compound	case	functional	result
transition state 2 of the SiF₃-NHSi(OH)₃ + HF₂⁻ reaction in water (Si-N cleavage, silicon nitride cluster model)	3 further explicit waters, etchant at 1 mol/L, associative path; at this point: H transfer	B3LYP-D4/C-PCM	distance between the central Si and the leaving N 1.791 Å; magnitude of the imaginary vibrational frequency 996 cm⁻¹
first TS of Si-N bond scission by the HF₂⁻ ion in aqueous solution (SiF₃-N(SiH₃)₂ cluster model of silicon nitride)	3 further explicit waters, etchant at 1 mol/L, associative path; at this point: Si-F forms and H transfer	B3LYP-D4/C-PCM	distance between the central Si and the leaving N 1.685 Å; magnitude of the imaginary vibrational frequency 133 cm⁻¹; silicon–fluorine separation along the forming bond 2.408 Å; entering group–reaction centre–leaving group angle 81 degrees
third transition state in the aqueous cleavage of the Si-N bond of Si(OH)3-NHSiH3 (a cluster model of silicon nitride) by water (helped by NH4⁺)	3 further explicit waters, etchant at 1 mol/L, associative path; at this point: Si-N breaks	B3LYP-D4/C-PCM	distance between the central Si and the leaving N 2.387 Å; magnitude of the imaginary vibrational frequency 177 cm⁻¹
first intermediate in the aqueous cleavage of the Si-N bond of Si(NH2)2F-N(SiH3)2 (a cluster model of silicon nitride) by water	3 further explicit waters, in pure water, associative path; at this point: adduct	B3LYP-D4/C-PCM	distance between the central Si and the leaving N 1.749 Å; interatomic distance between Si and O in the new bond 2.107 Å; angle of the new bond relative to the bond to the leaving group 87 degrees
fourth intermediate in the aqueous cleavage of the Si-N bond of Si(NH2)3-NHSi(NH2)3 (a cluster model of silicon nitride) by acid hydrolysis with H3O⁺	3 further explicit waters, etchant at 1 mol/L, associative path; at this point: adduct	B3LYP-D4/C-PCM	distance between the central Si and the leaving N 1.858 Å; interatomic distance between Si and O in the new bond 1.641 Å; angle of the new bond relative to the bond to the leaving group 112 degrees
first transition state (TS1) of aqueous Si–N bond cleavage by H2O, assisted by NH₃, in the Si(NH₂)₂(OH)-NHSiH₃ cluster model of silicon nitride	3 further explicit waters, etchant at 1 mol/L, associative path; at this point: Si-O forms and H transfer	B3LYP-D4/C-PCM	distance between the central Si and the leaving N 1.741 Å; magnitude of the imaginary vibrational frequency 394 cm⁻¹; silicon–oxygen separation along the forming bond 2.043 Å; entering group–reaction centre–leaving group angle 84 degrees
first transition state in the aqueous cleavage of the Si-N bond of Si(OSi(OH)3)(OH)2-NHSiH3 (a cluster model of nitride with silica on it) by F⁻	3 further explicit waters, etchant at 1 mol/L, associative path; at this point: Si-F forms	B3LYP-D4/C-PCM	distance between the central Si and the leaving N 1.715 Å; magnitude of the imaginary vibrational frequency 155 cm⁻¹; silicon–fluorine separation along the forming bond 2.207 Å; entering group–reaction centre–leaving group angle 82 degrees
reaction intermediate for Si–N bond cleavage by OH⁻ in the SiCN cluster model Si(CH₃)₂(NH₂)-NHSiH₃ in aqueous solution	3 further explicit waters, etchant at 1 mol/L, associative path; at this point: adduct	B3LYP-D4/C-PCM	distance between the central Si and the leaving N 1.769 Å; interatomic distance between Si and O in the new bond 2.012 Å; angle of the new bond relative to the bond to the leaving group 86 degrees
first transition state in the aqueous cleavage of the Si-N bond of Si(OH)3-N(SiH3)2 (a cluster model of silicon nitride) by H3PO4 with H3O⁺	3 further explicit waters, etchant at 1 mol/L, its parts already together, associative path; at this point: Si-O forms	B3LYP-D4/C-PCM	distance between the central Si and the leaving N 1.872 Å; magnitude of the imaginary vibrational frequency 48 cm⁻¹; silicon–oxygen separation along the forming bond 2.484 Å; entering group–reaction centre–leaving group angle 171 degrees
third intermediate in the aqueous cleavage of the Si-N bond of Si(NH2)2(OH)-NHSiH3 (a cluster model of silicon nitride) by HF	3 further explicit waters, etchant at 1 mol/L, associative path; at this point: adduct	B3LYP-D4/C-PCM	distance between the central Si and the leaving N 1.735 Å
second intermediate in the aqueous cleavage of the Si-N bond of Si(OSiH3)2(NH2)-NHSiH3 (a cluster model of silicon oxynitride) by HF with H3O⁺	3 further explicit waters, etchant at 1 mol/L, its parts already together, associative path; at this point: adduct	B3LYP-D4/C-PCM	distance between the central Si and the leaving N 1.942 Å; interatomic distance between Si and F in the new bond 1.642 Å; angle of the new bond relative to the bond to the leaving group 87 degrees
the second intermediate in the aqueous cleavage of the Si-N bond of Si(NH2)3-NHSiF3 (a cluster model of silicon nitride) by acid hydrolysis with H3O⁺	3 further explicit waters, etchant at 1 mol/L, associative path; at this point: adduct	B3LYP-D4/C-PCM	distance between the central Si and the leaving N 1.764 Å; interatomic distance between Si and O in the new bond 1.658 Å; angle of the new bond relative to the bond to the leaving group 110 degrees